Computed values

hydroxylated monoclinic ZrO2 (-111) surface with a bridging OH density of 4.5 nm⁻², reaction [C4H8O]H* + Hf(NMe2)4 → [C4H8O]Hf(NMe2)3* + HNMe2 (Hf(NMe2)4 = tetrakis(dimethylamido)hafnium) at a full inhibitor layer of butanal (bound by butanal + H* → C4H9O*; 3.0 per nm²), simulation cell cross-section 1.33 nm² by r2SCAN+rVV10 → Bader charge of the reacting H atom at the transition state 0.60 e, Bader charge of the reacting O atom at the transition state -1.18 e, Bader charge of the reacting Hf atom at the transition state 2.45 e, Bader charge of the reacting N atom at the transition state -1.25 e
sinoite (disilicon dinitride oxide), Ba atom occupying a Si lattice site by DFT-HSE06 → zero phonon line (electron capture at charge -1) 3.71 eV, relaxation energy (electron capture at charge -1) 1.27 eV, mean phonon energy (electron capture at charge -1) 89 meV, classical barrier to nonradiative capture (electron capture at charge -1) 1.16 eV, emission peak if radiative (electron capture at charge -1) 2.43 eV, emission width at 300 K (electron capture at charge -1) 0.82 eV
a-InGaZnO4 (low density, 4.75 g/cc), O atom (bonded to 2 In and 1 Ga; 3.28 Å from the defect) at an O vacancy (charge +2; the missing O was bonded to 2 In and 1 Zn; nearest metals Zn at 2.4 Å, Zn at 2.8 Å, In at 2.9 Å, Ga at 3.9 Å and Zn at 4.0 Å) by DFT-r2SCAN (remark: such values missed their lab check; a learned potential made the glass; includes a lasting rearrangement of the glass) → quadrupole coupling C_Q of ¹⁷O 5.76 MHz, field-gradient asymmetry η 0.42
monoclinic hafnium oxide (P21/c), In–vacancy complex (In_Hf–V_O), charge +1, on the O site with 3 Hf at 2.04 to 2.14 Å, atom: O with 2 Hf at 2.00 to 2.11 Å and 1 In at 2.15 Å, 2.2 Å from the defect by PBEsol ΔSCF on r2SCAN geometries (remark: such values missed their lab check) → core-level O 1s binding-energy shift (relative to the same site in the perfect crystal) 0.27 eV, core-level O 1s binding-energy shift (relative to the mean over O's sites in the perfect crystal) 0.03 eV
aqueous conversion of [Mn(O2)(H2O)4]⁺ (octahedral, quintet, ligand bound by 2 O) to [Mn(O2)(H2O)5]⁺ (pentagonal bipyramidal, quintet, ligand bound by 2 O), balanced by liquid water; ligand, in any protonation state: peroxide by ωB97M-V/SMD//B3LYP-D4 with 12 explicit outer waters and a learned potential's vibrations (remark: not checked against measurements; unsure by about 10 kJ/mol; spin-contaminated) → standard Gibbs energy change at 25 °C 1.0 kJ/mol
clean Si(001)-2×1, with its top layer of Ge, reaction In (adatom) + Ge (top layer) → In (top layer) + Ge (adatom) (an adatom's exchange into the top layer), 2.36 nm² cell by transition-state theory on RPBE//r2SCAN+rVV10 (remark: not checked against measurements; its electronic state is in doubt) → log10 of the rate constant of crossing the barrier in s⁻¹ (400 °C) 2.2, log10 of the rate constant of crossing the barrier in s⁻¹ (600 °C) 4.6, log10 of the rate constant of crossing the barrier in s⁻¹ (800 °C) 6.1, log10 of the rate constant of crossing the barrier in s⁻¹ (1000 °C) 7.2
bare TiN(100) surface, MoCl5 adsorbed on a full inhibitor layer of acetic acid (bound by AcOH → C2H3O2* + ½ H2; 5.6 per nm²), less one molecule per cell,, supercell area 1.78 nm², p_gas = 10 Pa by transition-state theory on rev-vdW-DF2//r2SCAN+rVV10 (remark: not checked against measurements; with estimated vibrations) → log10 of the equilibrium fractional coverage by the intact molecule, ignoring reactions (400 °C) 0.0
reaction Ta((CH3)3CN)(N(CH3)2)3* → Ta((CH3)3CN)(CH3NCH2)(N(CH3)2)2* + H* on Si-terminated TaSi2(10-12) by r2SCAN+rVV10//rev-vdW-DF2 (remark: this method puts whole depositions too far uphill) → reaction energy (each species adsorbed separately) -0.25 eV
Σ3 (77-8)/(-1-14) [1-10] asymmetric tilt GB in bcc W by RPBE (remark: not checked against measurements) → work of separation 5.79 J/m²
a-InZnO (In:Zn = 1:3), O atom (bonded to 5 Zn; to 4 Zn without the defect; 2.61 Å from the defect) at interstitial H (charge -1; as H on metal; nearest metals Zn at 1.7 Å, Zn at 1.8 Å, Zn at 2.5 Å, Zn at 2.6 Å and Zn at 3.0 Å) by DFT-r2SCAN (remark: such values missed their lab check; a learned potential made the glass; usually not the lowest form at this charge; includes a lasting rearrangement of the glass) → quadrupole coupling C_Q of ¹⁷O 0.66 MHz, field-gradient asymmetry η 0.57
hydroxyl-terminated α-Al2O3(0001), 15.3 bridging OH per nm², reaction O-H* + Zr(NEtMe)4 → O-Zr(NEtMe)3* + HNEtMe (first ligand exchange), periodic surface cell, 1.37 nm² by r2SCAN+rVV10 (remark: this method missed its lab check on barriers) → activation barrier (from the adsorbed state) 0.46 eV, transition-state energy (relative to the separated reactants) -0.91 eV, reverse barrier (from the adsorbed products) 0.01 eV
organosilicate glass (SiCOH) with two methyl groups to three Si (modelled as Si27C18O45H54), reaction Si-CH3 + HF → Si-F + CH4 of one molecule with one Si-CH3 bond, at one 1.83 Å bond picked as typical, with the attacked Si bonded to 3 O and 1 C, and the leaving C to 3 H and 1 Si at angles of 110°, 110° and 113° to the bond, at the transition state by r2SCAN+rVV10 (remark: the glass is a bond-switching model) → Bader charge of the attacked Si 3.22 e, Bader charge of the leaving C -0.76 e, Bader charge of the molecule's F -0.79 e, Bader charge of the transferred H 0.43 e
PH2(a) → PH(a) + H(a) on the Si-terminated (112) face of the tetragonal polymorph of MoSi2 by optB88-vdW//rev-vdW-DF2 (remark: the same calculation in rev-vdW-DF2 missed its lab check) → activation barrier from the adsorbed reactant 0.66 eV
dipolar dissociation (DD) channel e⁻ + RuF5 → F⁻ + [RuF4]⁺ + e⁻ (gas phase) by ωB97M-V//ωB97X-D3(BJ) (remark: not checked against measurements; a ground state's spin is unsure) → thermochemical threshold energy at 0 K 10.73 eV
CH3NCH2CH2N* → CH2NCH2CH2N* + H* on Al/Ni-terminated NiAl(110) by harmonic transition-state theory on r2SCAN+rVV10//rev-vdW-DF2 (remark: the same calculation in rev-vdW-DF2 missed its lab check on barriers) → log10 of the forward rate constant in s⁻¹ (200 °C) 2.5, log10 of the forward rate constant in s⁻¹ (300 °C) 4.5, log10 of the forward rate constant in s⁻¹ (400 °C) 5.8, log10 of the backward rate constant in s⁻¹ (300 °C, per site at unit coverages) 5.1
4H-silicon carbide, N–O complex (N_i–O_i), 4H polytype, charge -1, Cs symmetry, local vibrational mode: the 3rd highest of 5 by DFT-r2SCAN (remark: may lie within the host's longitudinal optical band) → share of the mode's kinetic energy (on a C 1.42 Å from the defect's N) 0.35, share of the mode's kinetic energy (on the defect's O) 0.34, share of the mode's kinetic energy (on the defect's N) 0.12, share of the mode's kinetic energy (on a nearby C, the higher in share of 2 such) 0.04, share of the mode's kinetic energy (on a nearby C, the lower in share of 2 such) 0.03, share of the mode's kinetic energy (on a Si 1.69 Å from the defect's N) 0.02
methylated amorphous SiO2 with 2.8 Si-CH3/nm² and 1.4 OH/nm² (model of SiOCH), inhibitor layer of acetylacetone (enol) (bound by Hacac + OH* → C5H7O2* + H2O), simulation cell cross-section 1.45 nm² by HSE06-D3(BJ)//r2SCAN+rVV10 (remark: r2SCAN+rVV10 missed its lab check on layers' densities and losses; another form might fill its gaps; one patch of a glass that a learned potential made; the slab may have a lower form; this layer may not form) → reaction energy per added molecule (from 0 to 0.7 per nm²) -0.03 eV, reaction energy per added molecule (from 0.7 to 1.4 per nm²) 1.25 eV
diamond cubic Si (Fd-3m), As on Si's site next to interstitial O, in its lowest form at each charge by DD-r2SCAN → lowest principal value of the elastic dipole (positive if it expands the crystal) (charge +1, Fermi level at the valence band top) 3.5 eV, middle principal value of the elastic dipole (positive if it expands the crystal) (charge +1, Fermi level at the valence band top) 3.8 eV, highest principal value of the elastic dipole (positive if it expands the crystal) (charge +1, Fermi level at the valence band top) 18.7 eV
CH3CCH/RuAl(100) (Al-terminated) by r2SCAN+rVV10//rev-vdW-DF2 (remark: the same calculation in rev-vdW-DF2 missed its lab check on binding energies; the program warned about an electronic state) → harmonic free energy of adsorption at 10 Pa (200 °C) -0.27 eV, harmonic free energy of adsorption at 10 Pa (300 °C) -0.02 eV, harmonic free energy of adsorption at 10 Pa (400 °C) 0.23 eV
aqueous conversion of [Ni(H3SiO4)2(H2O)4] (octahedral, triplet, ligand bound by 1 O and 1 OH, protonated at O ×5 and coordinated O) to [Ni(H3SiO4)2(H2O)3] (octahedral, triplet, ligand bound by 2 O and 1 OH, protonated at O ×5 and coordinated O), balanced by liquid water; ligand, in any protonation state: silicate by r2SCAN-D4/SMD//B3LYP-D4 with no outer waters (remark: not checked against measurements) → standard Gibbs energy change at 25 °C 13.6 kJ/mol
the reaction SiHCH3* → SiCH3* + H* on Si-terminated ZrSi2(021) (axes c < a < b) by harmonic transition-state theory on r2SCAN+rVV10//rev-vdW-DF2 (remark: the same calculation in rev-vdW-DF2 missed its lab check on barriers) → log10 of the forward rate constant in s⁻¹ (200 °C) 10.8, log10 of the forward rate constant in s⁻¹ (300 °C) 11.3, log10 of the forward rate constant in s⁻¹ (400 °C) 11.6, log10 of the backward rate constant in s⁻¹ (300 °C, per site at unit coverages) 6.7
the reaction Al(CH3)3F* → Al(CH3)3* + F* on Rh(111) by RPBE//rev-vdW-DF2 (remark: a bond is so stretched that an adsorbate may be little more than its pieces; a pose with a barely broken bond is lower; only an estimate, as no saddle converged) → activation barrier from the adsorbed reactant 0.76 eV
wurtzite GaN (P63mc), Si on N's site, net spin 0 μB at charge +3 and 1 μB at charge +2 by DFT-r2SCAN (remark: it has rearranged away from the named sites; one charge is never the lowest (negative U); the same atoms are lower as another defect; from an extrapolated curve; such barriers missed their lab check, and real ones can be far lower) → classical capture barrier from the configuration-coordinate curves (electron capture at charge +3) 0.38 eV
CoSi (P213), (201) surface, outer planes as cut: Co/Co/Si/Si at depths of 0.0/0.2/0.3/0.6 Å by rev-vdW-DF2 (remark: not checked against measurements) → surface energy 2.8 J/m2